Crystal	Space group	Case	Theory	Average distance from Ge to its 10 nearest neighbors [angstrom]
orthorhombic Ir2GaGe	Pmc2_1, No. 26	superlattice with 1/1 periodicity	r²SCAN	2.704